Computed values

r²SCAN predicts that the tetragonal rutile tin(IV) oxide(100) surface (7.1-Å-thick slab) has an electron affinity (EA) of 6.21 eV. Experiment gives SnO2 (P42/mnm) an electron affinity of 4.8 eV.

rSCAN predicts that the hexagonal lutetium sesquioxide(0001) surface (11.4-Å-thick slab) has an electron affinity (EA) of 2.54 eV. Experimentally, Lu2O3 (Ia-3) has an electron affinity of 2 eV.

revPBE gives the SnSi₂Ge₃(112̄0) surface in P3m1 (hydrogen-terminated film, 8.1 Å thick) an electron affinity (EA) of 3.07 eV.

LDA gives a freestanding sheet of PdSeO₃ (palladium(II) selenite) an electron affinity (EA) of 4.65 eV.

LDA predicts that a freestanding sheet of MoSeTe in P3̄m1 (1 layer thick) (remark: doubtful) has an electron affinity (EA) of 3.68 eV.

GGA-PBE gives the CuPt-type Ga₂AsSb(112̄0) surface (6.3-Å-thick slab) an electron affinity (EA) of 4.62 eV.

LDA predicts that the (11-20) surface of PbSnSTe in R3m (8.8 Å film) has an electron affinity (EA) of 4.04 eV.

GGA-PBE predicts that the tetragonal lanthanum orthovanadate(100) surface (3.8-Å-thick slab) has an electron affinity (EA) of 3.37 eV.